Calculated properties

At the ωB97M-V//ωB97X-D3(BJ) level, gaseous ZnH(NEt2) (name: (diethylamido)hydridozinc) (remark: the ion is at best metastable) shows a zinc 4s content of the orbital containing the added electron in the relaxed negative ion of 36 %, a hydrogen 1s content of the orbital containing the added electron in the relaxed negative ion of 18 %, a nitrogen 2p content of the orbital containing the added electron in the relaxed negative ion of 5 %, a share of the attached electron's orbital in the relaxed anion not accounted for by the isolated atoms' occupied shells of 37 % and a root-mean-square radius of the excess electron's orbital at the optimized anion geometry of 2.3 Å.